First-principles data

We ran rev-vdW-DF2 on NiCl on Ni-terminated δ-Ni$_2$Si(100) (b < a < c setting) with 5.7 I nm⁻² preadsorbed (1.05 nm² cell) and found that its shortest bond from adsorbate Ni to surface Si is 2.33 Å, its shortest bond from adsorbate Ni to surface Ni is 2.57 Å, its shortest bond from adsorbate Cl to surface Ni is 2.23 Å and its Ni-Cl bond length within the adsorbate is 2.42 Å.